r2SCAN+D3(BJ) predicts that ordered AlCl0.5Br2.5 (Pm) has a CBM effective mass of 0.45 m0.
optPBE-vdW gives W2Ru3Ni (Cm) a volume per atom of 14.4 Å³/atom.
DFT-PBEsol predicts that CsSnSb (P63mc) has a harmonic average of the effective mass of holes over crystal directions of 0.197 m0, an isotropic shear modulus μ (Hill approximation) of 12.90 GPa, an isotropic Young's modulus in the Voigt–Reuss–Hill (VRH) scheme of 32.59 GPa, an elastic stiffness constant C11 of 39.33 GPa and an elastic stiffness constant C12 of 17.37 GPa.
TM predicts that Mg2Pb3SnS6 (P3m1) (remark: doubtful: it includes the strain energy of another functional's geometry) has a heat of formation of -0.84 eV atom⁻¹.
r2SCAN+D3(BJ) predicts that SiCl2F3I (Cmce) has a harmonic average of the effective mass of holes over crystal directions of 1.408 m0.
MACE-MPA-0 (machine-learned potential) predicts that TaNbNiAl5 (Pmm2) has a volume per atom of 15.3 Å³/atom.
DFT-PBEsol predicts that CoAg6Al (P4/mmm) has a total magnetic moment per atom of 0.00 μB per atom.
mBEEF gives V2CoNiSi2 (P-4m2) ((001) in-plane biaxial strain of -1%) (remark: doubtful) a spin polarization ratio near the Fermi energy of 87.00 %.
DFT-r2SCAN gives TiAl7 (Fm-3m) a lattice parameter along the a axis of 7.979 Å, a ρ of 3.096 g/cm³, a mean NN distance of 2.821 Å, a distance from aluminum to the closest atom in its first coordination shell of 2.821 Å and a largest Al–ligand distance in the first coordination shell of 2.821 Å.
DFT-r2SCAN predicts that Cu7Si2 (P-3m1) has an electronic density of states near the Fermi level (within about 0.2 eV) of 0.230 states/eV per atom.
DFT (LDA) predicts that WSTe (P2/m) has an electronic density of states near the Fermi level (within about 0.2 eV) of 0.312 states/eV per atom.
DFT-PBEsol gives GaAlSTeSe (P1) (under biaxial strain of -1.5% in the (100) plane, other dimensions fixed) a theoretical smallest direct gap of 1.750 eV.
DFT-HSE06 predicts that a nanosheet of SnS2 has an electron affinity of 4.95 eV.
SevenNet-0 (machine-learned potential) gives SbGaH6 (Fm-3m) a volume per atom of 10.5 Å³/atom.
MACE-MPA-0 (machine-learned potential) gives CaLaPd2Pb2 (P-3m1) an elastic stiffness constant C44 of 22.52 GPa, a Hill-averaged Poisson ratio of 0.337, a polycrystalline P-wave velocity of 2.960 km s⁻¹, a transverse wave speed cT in a polycrystalline solid of 1.467 km s⁻¹ and a ΘD (elastic) of 167.7 K.
rev-vdW-DF2 gives TiPt2S3Se3 (Cm) a ρ of 6.979 g/cm³, a mean NN distance of 2.432 Å, a lattice parameter along the a axis of 12.38 Å, a unit-cell edge length b of 3.595 Å, a c of 8.612 Å and an interaxial angle β in the conventional cell of 106.8 °.
DFT-HSE06 gives Sc2Rh4ZnPb (R-3m) a volume per atom of 15.8 Å³/atom.
DFT (LDA) gives Pd3Zn (Cmmm) a theoretical VBM–CBM gap of 0.00 eV.
PET-MAD-S 1.6 (machine-learned potential) gives TaNb2VN4 (Pmm2) a volume per atom of 10.3 Å³/atom.
rev-vdW-DF2 predicts that 1T-HfSe2 has a bulk modulus B of 35 GPa.
SevenNet-0 (machine-learned potential) predicts that CsScHgF6 (P312) has an elastic stiffness constant C44 of 8.61 GPa, a Hill-averaged Poisson ratio of 0.338, a polycrystalline P-wave velocity of 2.838 km s⁻¹, a transverse wave speed cT in a polycrystalline solid of 1.405 km s⁻¹ and a ΘD (elastic) of 167.4 K.
LDA (VWN) gives CoNi2Ga (P4/mmm) ((001) in-plane biaxial strain of -2%) a theoretical VBM–CBM gap of 0.00 eV.
PET-OMat-S (machine-learned potential) predicts that Ta2NbAsO10 (Cm) (remark: without LO-TO splitting) has a highest optical phonon frequency at Γ of 957 cm^-1.
HISS+SOC predicts that Mo3B4 (Immm) has an electronic density of states near the Fermi level (within about 0.2 eV) of 0.336 states/eV per atom.